Calculated properties

Crystal  Case  Functional  Remark  Free-surface segregation energy from its most stable form, off the lattice sites beside an empty Co site, in bulk CoSi2 (negative if bound) (solute on the CoSi2 fracture surface) [eV]
CoSi2(111) (Si-terminated)/WC-type TaN(0001) (Ta-terminated) CSL interface with Mo in place of Co  one solute atom per 0.86 nm², matched at 7:12 surface cells, rotated by 10.9°, TaN strained by -2.2% and -2.2%  r2SCAN  not checked against measurements; an idealized interface, with no sites tried inside the TaN; the conductor would break within itself first  -0.77